Computed values

formula, space group, case, theory, remark, result
CoAu2In3, P3m1, -, PET-OMat-S (machine-learned potential), doubtful: it relaxed to a cell whose proportions differ from the given one's by over 8%, average volume per atom 21.0 Å³/atom
In2Si2O7, C2/m, +2% biaxial strain in the (001) plane, HSE06@PBE, -, calculated min. direct gap 4.518 eV
K2CaH2Br2, P4/mmm, -, LDA (VWN), -, calculated min. direct gap 3.216 eV
PtNiCu2, C2/m, -, DFT-PBE, -, shortest bond length from Ni to its first coordination sphere 2.568 Å; longest Ni bond length in the first coordination shell 2.675 Å
HfNb2Mo3N6, P-6m2, "ordered, space group P-6m2, 17% unlike pairs", DFT-PBE, doubtful: it includes the strain energy of another functional's geometry, total energy with respect to the P3m1-ordered phase -0.024 meV per atom
CdZn3S2Se2, Cmm2, -, Stillinger-Weber (force field), -, average volume per atom 22.6 Å³/atom
PtRu2GaAl2, Cmmm, at p = 5 GPa, PBE+SOC, -, calculated electronic band gap 0.00 eV
HfSnS4, P-3m1, in the unit cell of HfSnSe4, PBE+D3(BJ), -, calculated electronic band gap 1.11 eV
MgCeLuGe2, Cmmm, -, DFT-PBEsol, -, D(E) averaged from about 0.2 eV below to about 0.2 eV above E_F 1.329 states/eV per atom; spin polarization near the Fermi level 61.80 %; maximum site-projected spin moment 0.459 Bohr magnetons
diplatinum silicide, P63/mmc, at p = 6 GPa, DFT-PBEsol, -, D(E) averaged from about 0.2 eV below to about 0.2 eV above E_F 0.417 states/eV per atom
Ge3Si, P-4m2, -2% biaxial strain in the (100) plane, DFT (LDA), -, E_strained − E_unstrained 10.12 meV per atom; average of the two in-plane principal stresses (tension taken as positive) -3.907 GPa
CoNiSi4, P4/mmm, -2.4% uniaxial strain along [100], DFT-PBEsol, -, c-axis lattice parameter 5.419 Å; density ρ 5.083 g/cm³; avg. NN distance r_NN 2.291 Å; shortest bond length from Co to its first coordination sphere 2.280 Å; longest Co bond length in the first coordination shell 2.297 Å; mean transverse strain ε_trans 0.754 %
NaAgIn2S4, C2/m, at p = 3 GPa, DFT-PBEsol, -, longest Na bond length in the first coordination shell 2.790 Å; volume change -4.245 %
CoNi3, R-3m, -, MEAM (force field), without LO-TO splitting, highest phonon wavenumber at q = 0 (without LO–TO splitting) 308 cm-1
HfZrSnO6, P3m1, -, PW91, -, E_f -2.86 eV per atom
Au2In6Sn, P-3m1, +2.4% (0001) biaxial strain, DFT (r2SCAN), -, average volume per atom 26.7 Å³/atom